Calculated properties

crystal  space group  case  method  theoretical bandgap [eV]
Ti3C2  R-3m, rhombohedral  -  DFT (r2SCAN)  0.0
Te2As2S  R-3m, rhombohedral  P = 1 GPa  GW (G0W0 from HSE06)  0.8
Hg2ZnSeTe2  Imm2, orthorhombic  P = 3 GPa  PBEsol0  1.0
Li2BaTe2  I4/mmm, tetragonal  -  rSCAN  1.7